Task: estimate the LAK on r2SCAN geometries result for the O atom (of those within 4 Å) whose 1s level changes most at interstitial H (charge -1) in amorphous In-Zn oxide (In:Zn = 1:1) (remark: such values missed their lab check; a learned potential made the glass; some sites may ionize in a larger cell; some sites aren't minima in HSE06; some sites include a lasting rearrangement of the glass; most sites probably have a lower form).
Answer: mean magnitude of the ¹⁷O quadrupolar coupling constant C_Q over 29 sites 3.34 MHz, smallest absolute ¹⁷O quadrupole coupling constant C_Q among 29 sites 1.38 MHz, max abs(C_Q) of ¹⁷O over 29 sites 5.65 MHz, SD (1σ) of abs(C_Q) for ¹⁷O over 29 sites 1.15 MHz, average absolute ¹⁷O quadrupole coupling constant C_Q for the 4 sites where O is bonded to 2 In and 1 Zn 4.67 MHz and average absolute ¹⁷O quadrupole coupling constant C_Q for the 5 sites where O is bonded to 2 In and 2 Zn 2.70 MHz

Task: estimate the HSE06 on r2SCAN geometries result for the O atom (of those within 4 Å) whose 1s level changes most at interstitial H (charge -1) in amorphous In-Zn mixed oxide with a molar In-to-Zn ratio of 5:1 (remark: such values missed their lab check; a learned potential made the glass; some sites aren't minima in HSE06; some sites include a lasting rearrangement of the glass; most sites probably have a lower form).
Answer: size of the quadrupole coupling C_Q of ¹⁷O, mean over the 7 sites where it's bonded to 4 In 2.97 MHz

Task: estimate the LAK on r2SCAN geometries result for the O atom (of those within 4 Å) whose 1s level changes most at an O vacancy holding one H (charge -1; with two electrons trapped on metals) in amorphous 3:1:1 indium-gallium-zinc oxide (remark: such values missed their lab check; a learned potential made the glass; most sites may ionize in a larger cell; some sites aren't minima in HSE06; some sites include a lasting rearrangement of the glass; most sites are probably less stable than at charge +1).
Answer: size of the quadrupole coupling C_Q of ¹⁷O, mean over the 4 sites where it's bonded to 3 In 3.98 MHz, average absolute ¹⁷O quadrupole coupling constant C_Q for the 3 sites where O is bonded to 3 In and 1 Ga 2.24 MHz, average absolute ¹⁷O quadrupole coupling constant C_Q for the 5 sites where O is bonded to 3 In and 1 Zn 2.44 MHz and size of the quadrupole coupling C_Q of ¹⁷O, mean over the 3 sites where it's bonded to 4 In 2.13 MHz

Task: estimate the HSE06 on r2SCAN geometries result for a hydroxyl's O at an O vacancy holding two H (charge +2) in amorphous In-Ga-Zn oxide (In:Ga:Zn = 1:3:6) (remark: such values missed their lab check; a learned potential made the glass; some sites aren't minima in HSE06; some sites include a lasting rearrangement of the glass).
Answer: mean magnitude of the ¹⁷O quadrupolar coupling constant C_Q over 8 sites 5.57 MHz, smallest absolute ¹⁷O quadrupole coupling constant C_Q among 8 sites 4.41 MHz, max abs(C_Q) of ¹⁷O over 8 sites 7.56 MHz and SD (1σ) of abs(C_Q) for ¹⁷O over 8 sites 1.18 MHz

Q: What does HSE06 on r2SCAN geometries give for a hydroxyl's O at an O vacancy holding two H (charge +2) in amorphous Ga₂O₃ (a-Ga₂O₃) (remark: such values missed their lab check; a learned potential made the glass)?
A: The mean magnitude of the ¹⁷O quadrupolar coupling constant C_Q over 8 sites is 6.20 MHz, the smallest absolute ¹⁷O quadrupole coupling constant C_Q among 8 sites is 4.85 MHz, the max abs(C_Q) of ¹⁷O over 8 sites is 8.02 MHz and the SD (1σ) of abs(C_Q) for ¹⁷O over 8 sites is 1.21 MHz.

Task: estimate the LAK on r2SCAN geometries result for the O atom (of those within 4 Å) whose 1s level changes most at interstitial H (charge -1) in amorphous In-Zn mixed oxide with a molar In-to-Zn ratio of 2:1 (remark: such values missed their lab check; a learned potential made the glass; some sites may ionize in a larger cell; some sites aren't minima in HSE06; some sites include a lasting rearrangement of the glass; most sites probably have a lower form).
Answer: size of the quadrupole coupling C_Q of ¹⁷O, mean over the 6 sites where it's bonded to 3 In 4.11 MHz, average absolute ¹⁷O quadrupole coupling constant C_Q for the 10 sites where O is bonded to 3 In and 1 Zn 2.52 MHz, size of the quadrupole coupling C_Q of ¹⁷O, mean over the 4 sites where it's bonded to 4 In 2.81 MHz and average absolute ¹⁷O quadrupole coupling constant C_Q for the 3 sites where O is bonded to 1 In and 2 Zn 3.95 MHz

Q: What does r2SCAN give for the O atom (of those within 4 Å) whose 1s level changes most at interstitial H (charge -1) in amorphous Ga-Zn oxide (Ga:Zn = 1:1) (remark: such values missed their lab check; a learned potential made the glass; some sites aren't minima in HSE06; some sites include a lasting rearrangement of the glass; most sites probably have a lower form)?
A: The mean magnitude of the ¹⁷O quadrupolar coupling constant C_Q over 34 sites is 3.91 MHz, the smallest absolute ¹⁷O quadrupole coupling constant C_Q among 34 sites is 1.77 MHz, the max abs(C_Q) of ¹⁷O over 34 sites is 5.65 MHz, the SD (1σ) of abs(C_Q) for ¹⁷O over 34 sites is 1.07 MHz, the average absolute ¹⁷O quadrupole coupling constant C_Q for the 9 sites where O is bonded to 2 Ga and 1 Zn is 4.79 MHz and the average absolute ¹⁷O quadrupole coupling constant C_Q for the 6 sites where O is bonded to 2 Ga and 2 Zn is 3.05 MHz.

Q: What does HSE06 on r2SCAN geometries give for a hydroxyl's O at interstitial H (charge -1; with two electrons trapped on metals) in amorphous 3:1:2 indium-gallium-zinc oxide (remark: such values missed their lab check; a learned potential made the glass; most sites may ionize in a larger cell; some sites aren't minima in HSE06; some sites include a lasting rearrangement of the glass; most sites are probably less stable than at charge +1)?
A: The average absolute quadrupolar coupling constant C_Q of O-17, 3 sites bonded to 1 In, 1 Ga and 1 Zn is 5.14 MHz and the average absolute ¹⁷O quadrupole coupling constant C_Q for the 3 sites where O is bonded to 1 In and 2 Zn is 5.33 MHz.

Task: estimate the r2SCAN result for the O atom (of those within 4 Å) whose 1s level changes most at an O vacancy (charge 0) in amorphous In-Ga-Zn oxide (In:Ga:Zn = 1:4:1) (remark: such values missed their lab check; a learned potential made the glass; some sites may ionize in a larger cell; some sites include a lasting rearrangement of the glass).
Answer: average absolute quadrupolar coupling constant C_Q of O-17, 3 sites bonded to 1 In, 1 Ga and 1 Zn 5.11 MHz

Task: estimate the r2SCAN result for the O atom (of those within 4 Å) whose 1s level changes most at an O vacancy holding one H (charge +1) in amorphous 1:2:1 indium-gallium-zinc oxide (remark: such values missed their lab check; a learned potential made the glass; some sites include a lasting rearrangement of the glass).
Answer: mean magnitude of the ¹⁷O quadrupolar coupling constant C_Q over 24 sites 4.55 MHz, smallest absolute ¹⁷O quadrupole coupling constant C_Q among 24 sites 1.72 MHz, max abs(C_Q) of ¹⁷O over 24 sites 6.80 MHz, SD (1σ) of abs(C_Q) for ¹⁷O over 24 sites 1.62 MHz, average absolute ¹⁷O quadrupole coupling constant C_Q for the 5 sites where O is bonded to 2 Ga and 1 Zn 5.44 MHz and average absolute ¹⁷O quadrupole coupling constant C_Q for the 3 sites where O is bonded to 2 In and 1 Ga 5.61 MHz

Q: What does HSE06 on r2SCAN geometries give for the O atom (of those within 4 Å) whose 1s level changes most at an O vacancy (charge +2) in amorphous In-Ga mixed oxide with a molar In-to-Ga ratio of 1:1 (remark: such values missed their lab check; a learned potential made the glass; some sites aren't minima in HSE06; some sites include a lasting rearrangement of the glass)?
A: The mean magnitude of the ¹⁷O quadrupolar coupling constant C_Q over 38 sites is 4.14 MHz, the smallest absolute ¹⁷O quadrupole coupling constant C_Q among 38 sites is 1.60 MHz, the max abs(C_Q) of ¹⁷O over 38 sites is 7.18 MHz, the SD (1σ) of abs(C_Q) for ¹⁷O over 38 sites is 1.64 MHz, the average absolute ¹⁷O quadrupole coupling constant C_Q for the 10 sites where O is bonded to 2 In and 1 Ga is 5.56 MHz and the average absolute ¹⁷O quadrupole coupling constant C_Q for the 3 sites where O is bonded to 2 In and 2 Ga is 2.81 MHz.